DFT results

Crystal; Symmetry; System; Theory; Remark; Isotropic ²⁷Al hyperfine coupling a [MHz]; Axial ²⁷Al hyperfine coupling b (A∥ = a + 2b) [MHz]
alpha-aluminium oxide; R-3c, no. 167; F–F defect pair (F_O–F_O), charge -1, spin 1/2, about C1 symmetry, nucleus: Al with 5 O at 1.89 to 2.07 Å, 2.61 Å from the atom with the most spin; PBEsol on HSE06 geometries; "this charge is never the stable one; the isotropic part lacks core polarization"; 578; 17.0
w-aluminum nitride; -; Be–Mg defect pair (Be_Al–Mg_Al), charge -1, spin 1/2, about Cs symmetry, nucleus: Al with 4 N at 1.87 to 1.90 Å, 1.9 Å from the atom with the most spin, mean of 2 alike; hybrid DFT (HSE06); the isotropic part lacks core polarization; -25.8; 0.80
HZO; Pc, no. 7; Al–H defect pair (Al_Zr–H_i), polar orthorhombic phase, Hf and Zr in alternate (001) planes, charge -1, spin 1/2, about C1 symmetry, nucleus: Al with 6 O at 1.88 to 2.04 Å, part of the defect, 3.91 Å from the atom with the most spin; hybrid DFT (HSE06); "this charge is never the stable one; the isotropic part lacks core polarization"; 1.11; 0.31
quartz (silicon dioxide); P3221, no. 154; Al–Hf defect pair (Al_Si–Hf_Si), charge 0, spin 1/2, about C1 symmetry, nucleus: Al with 4 O at 1.68 to 1.79 Å, part of the defect, 1.79 Å from the atom with the most spin; PBEsol on HSE06 geometries; "HSE06, which gave the structure, may spread the hole too far; the isotropic part lacks core polarization"; -24.7; 0.55